Simulation summary

When the etch step (*Si)2SiCl2 + HF(g) → (*Si)SiCl2F + *SiH (HF breaking the Si-Si back bond; once the site has reacted with 1 Cl2) on Si(100)-(2×1), with one Cl on each dimer atom (1.18 nm² cell) is calculated with rev-vdW-DF2//r2SCAN+rVV10 (remark: r2SCAN+rVV10 missed its lab check on barriers; includes the strain of a crowded layer), the activation energy from the adsorbed state is 1.13 eV, the transition-state energy minus the sum of the isolated reactant energies is 0.98 eV, the back-reaction barrier is 2.56 eV and the overall energy barrier (largest rise from any state to a later one) is 1.13 eV. We ran ωB97M-V//r2SCAN+rVV10 with a CCSD(T) cluster correction on the reaction O-SiH2(NEt2)* → O-SiH2(NHEt)* + CH2=CH2 (alkene elimination; following O-H* + SiH2(NEt2)2 → O-SiH2(NEt2)* + HNEt2; the grafted Si is bonded to one O of the surface) on a-SiO₂ surface, OH coverage 4.1 nm⁻² (1.45 nm² supercell) (remark: not checked against measurements; one patch of a glass that a learned potential made) and found that its activation energy is 2.29 eV and its reverse barrier from the adsorbed products is 1.45 eV. When the etch step H2O2(g) → H2O (near the surface, with no covalent bond to it) + O (on its neighbour Si and the site's own Ge), with the surface's Si-Ge (the named bond) parted (the first reaction of H2O2 near the Ge-Si dimer bond of (*Ge)2(*SiH)GeH) on Si₀.₅Ge₀.₅(100) (2×1) reconstruction with one H on each atom of the dimers (1.22 nm² supercell) is calculated with HSE06-D3(BJ)//r2SCAN+rVV10 with a ωB97M-V cluster correction (remark: r2SCAN+rVV10 missed its lab check on barriers; another bond may react more easily; one random arrangement of the alloy), the activation energy from the adsorbed state is 1.32 eV, the relative energy of the transition state, with the separated reactants as zero is 1.08 eV, the transition-state energy relative to the final state, ETS − EFS is 5.91 eV and the overall barrier (largest rise from any state to a later one) is 1.32 eV. When the reaction [C4H9S]* + Mo(PhEt)2 → [C4H9S]Mo(PhEt)* + PhEt (Mo(PhEt)2 = bis(ethylbenzene)molybdenum) at a full inhibitor layer of butanethiol (bound by BuSH → C4H9S* + ½ H2; 5.6 per nm²), less one molecule per cell, on bare TiN(100) (1.78 nm² cell) is calculated with r2SCAN+rVV10 (remark: not checked against measurements; from a constrained structure, not a true saddle; its electronic state is in doubt; the reference layer relaxed to a lower form), the activation barrier from the adsorbed state is 3.45 eV. We ran optB88-vdW//r2SCAN+rVV10 on the reaction WCl4* + H2 → WHCl3* + HCl on amorphous Si₃N₄ slab with NH₂ and NH densities of 4.3 and 4.3 nm⁻² bearing the N-WCl₄* species left when WCl₅ reacts with N-H* and gives off HCl (surface cell area 1.16 nm²) (remark: not checked against measurements; its edge-sharing tetrahedra may be unusually reactive; one patch of a glass that a learned potential made; the slab has a lower form) and found that its activation barrier from the adsorbed state is 1.19 eV, its transition-state level, with the zero of energy at the separated reactants is 1.13 eV, its ΔE, separated reactants → adsorbed products is 0.76 eV, its E(separated products) − E(separated reactants) is 1.28 eV and its desorption energy of the gaseous by-product is 0.52 eV.